Simulation summary

monoclinic LaThTeBr5 (Pm)
functional: rev-vdW-DF2
density: 5.98 g cm⁻³
energy above the lowest-energy combination of other phases: 40 meV/atom